DFT results

According to PBE, the CHfNZr (11-20) surface (space group R3m, no. 160) (8.2 Å thick film) has a N(E) within ~0.2 eV of EF of 0.275 states/eV per atom.
According to PET-MAD-S 1.6 (machine-learned potential), a neutral Sn vacancy in rock-salt SnP (space group Fm-3m) (32-atom cell, P-rich) has an energy of formation of 1.56 eV.
According to PBE, the B19 AuTi (110) surface (space group Pmma, no. 51) (7.3 Å thick film) has a N(E) within ~0.2 eV of EF of 1.014 states/eV per atom, a spin polarization near EF of 30.25 % and a largest atomic spin magnetic moment of 0.783 Bohr magnetons.
According to optB88-vdW, CdO4SnZn (space group Imma, no. 74) has an E_f of -1.68 eV/atom.
According to PBE, Te substituting for Cl in Cs2HfCl6 (space group Fm-3m) (1 in 24) has a substitution energy E_sub of 3.46 eV.
At the HSE06@PBE level, the (11-20) surface of GaBN2 (space group P3m1) (7.2 Å film) shows a calculated band gap of 3.29 eV.
According to TPSS, chalcopyrite MgN2Si (space group I-42d, no. 122) (remark: doubtful: it includes the strain energy of another functional's geometry) has an E_f of -1.23 eV/atom.
At the PBE+D3 level, Al2As3GaIn3Sb3 (space group Cm, no. 8) shows a N(E) within ~0.4 eV of EF of 0.098 states/eV per atom.